At the LAK on r2SCAN geometries level, an In atom (neighbours O at 2.10, 2.12, 2.13 and 2.15 Å; nearest metal Ga at 3.08 Å; 2.22 Å from the defect) at an O vacancy holding one H (charge 0; as H on metal; the missing O was bonded to 2 In and 1 Ga; nearest metals In at 1.9 Å, Ga at 2.0 Å, In at 2.2 Å, Zn at 3.9 Å and Zn at 3.9 Å) in a-InGaZnO4 (low density, 5.53 g/cc) (remark: a learned potential made the glass; this form is never the stable one in HSE06) shows a net s spin on the atom (in its PAW sphere) of 0.061 electrons, a net p spin on the atom (in its PAW sphere) of 0.054 electrons and a net d spin on the atom (in its PAW sphere) of 0.009 electrons.